Q: What does r2SCAN give for Sr2YPd4Sn3 in P-4m2?
A: The reflectance (450 nm) is 46 %, the reflectance (550 nm) is 49 %, the reflectance (633 nm) is 54 % and the reflectance (650 nm) is 55 %.

Task: estimate the r2SCAN result for Mo3 Ta3 W2 in Pmmm.
Answer: reflectance (450 nm) 54 %, reflectance (550 nm) 52 %, reflectance (633 nm) 58 % and reflectance (650 nm) 59 %

Task: estimate the r²SCAN+rVV10 result for Ge2 Se3 Sn1 Y6 in C2/m.
Answer: reflectance (450 nm) 34 %, reflectance (550 nm) 35 %, reflectance (633 nm) 36 % and reflectance (650 nm) 37 %

Task: estimate the r2SCAN result for Nb4WGe3 in I4/mcm.
Answer: reflectance (450 nm) 51 %, reflectance (550 nm) 54 %, reflectance (633 nm) 56 % and reflectance (650 nm) 56 %

Q: What does r2SCAN give for Ag1 Pd2 Ti1 in P4/mmm?
A: The reflectance (450 nm) is 50 %, the reflectance (550 nm) is 53 %, the reflectance (633 nm) is 57 % and the reflectance (650 nm) is 56 %.

Q: What does r2SCAN give for Lu2CH2 in P-3m1?
A: The reflectance (450 nm) is 28 %, the reflectance (550 nm) is 36 %, the reflectance (633 nm) is 35 % and the reflectance (650 nm) is 34 %.

Task: estimate the r²SCAN+rVV10 result for ordered MoTe1.5Se0.5 in Pm.
Answer: reflectance (450 nm) 43 %, reflectance (550 nm) 39 %, reflectance (633 nm) 39 % and reflectance (650 nm) 38 %

Q: What does r2SCAN give for O2 Zn1 Zr4 in Cmcm?
A: The reflectance (450 nm) is 51 %, the reflectance (550 nm) is 52 %, the reflectance (633 nm) is 53 % and the reflectance (650 nm) is 53 %.

Task: estimate the r2SCAN result for Zr3Ni8Pt in R3m.
Answer: reflectance (450 nm) 54 %, reflectance (550 nm) 61 %, reflectance (633 nm) 66 % and reflectance (650 nm) 66 %

Task: estimate the r2SCAN result for NbNiGe in I4/mmm.
Answer: reflectance (450 nm) 55 %, reflectance (550 nm) 53 %, reflectance (633 nm) 54 % and reflectance (650 nm) 54 %

Task: estimate the r2SCAN result for Bi2 Co1 Hf6 in P-62m.
Answer: reflectance (450 nm) 47 %, reflectance (550 nm) 49 %, reflectance (633 nm) 52 % and reflectance (650 nm) 54 %

Task: estimate the r2SCAN result for Sc6Pd5Bi in Immm.
Answer: reflectance (450 nm) 30 %, reflectance (550 nm) 33 %, reflectance (633 nm) 43 % and reflectance (650 nm) 46 %